Calculated properties

Crystal; Symmetry; System; Method; ΔE_ads of CO (ML potential for both geometry optimisation and energy) [eV]
RbPaO3; Pm-3m, cubic; (110) facet, slab: large; PET-MAD, on a structure that it relaxed and DFT didn't; -0.49